DFT results

According to DFT-PBEsol, tetragonal Ag3Cu4 intermetallic [I4/mmm] has a K_0 of 140 GPa.

At the DFT-HSE06 level, orthorhombic W2Ru2Cu3Ni intermetallic [Fmmm] shows a K_0 of 244 GPa.

According to PET-OMAD-S (machine-learned potential), tetragonal yttrium zirconium arsenide YZrAs [I4/mmm] has a K_0 of 90 GPa.

According to DFT-PBEsol, cubic Pb2SiGeO6 [Fm-3m] has a K_0 of 200 GPa.

At the PET-OMat-S (machine-learned potential) level, WCr5 [P-1] shows a K_0 of 226 GPa.

According to SevenNet-l3i5 (machine-learned potential), orthorhombic Ru2Sn3Pb intermetallic [Fmm2] has a K_0 of 92 GPa.

At the HISS level, tetragonal barium strontium gallium oxide Ba2SrGaO [P4/mmm] shows a K_0 of 37 GPa.

At the DFT-PBEsol level, cubic Ga4PBi3 [P-43m] shows a K_0 of 49 GPa.

According to PET-MAD-S 1.6 (machine-learned potential), hexagonal hafnium platinum selenide Hf6PtSe2 [P-62m] has a K_0 of 138 GPa.

According to DFT-HSE06, orthorhombic Ti2PtSiGe [Pmc21] has a K_0 of 177 GPa.

At the DFT-PBEsol level, cubic cesium lithium aluminum hydride Cs2LiAlH6 [Fm-3m] shows a K_0 of 28 GPa.

At the DFT-r2SCAN level, monoclinic Co6NiAgCu4 intermetallic [Cm] shows a K_0 of 169 GPa.